Simulation summary

Formula  Case  Method  Minimum non-bonding separation of adsorbate O from surface Ge [angstrom]  Largest change in W–C bond distance upon adsorption [angstrom]
W(CO)$_6$ on Ge(100)-(2×1) bearing an OH–H pair on every dimer in the same-side (non-alternating) arrangement along the row  adsorbed without dissociation, 0.78/nm²  r2SCAN+rVV10  3.01  -0.020